Calculated properties

## underdense amorphous InGaZnO4 of density 4.75 g/cm³, O atom (bonded to 1 In, 1 Ga and 1 Zn; to 2 In, 1 Ga and 1 Zn without the defect; 2.78 Å from the defect) at an O vacancy holding one H (charge -1; as H on metal; the missing O was bonded to 2 In and 1 Ga; nearest metals Ga at 1.7 Å, In at 1.9 Å, Ga at 3.3 Å, Zn at 3.6 Å and In at 3.7 Å)
DFT-r2SCAN results
remark: not checked against measurements; a learned potential made the glass; it may ionize in a larger cell; metals trap two of the electrons, and in HSE06 such forms are almost never as stable as charge +1; without the cell's charged background, about 0.2 eV higher per unit of positive charge; with the core hole its sign may differ
initial-state O 1s binding-energy shift (relative to its element's mean in the defect-free film): -0.47 eV
initial-state O 1s binding-energy shift (relative to the same atom without the defect): -0.59 eV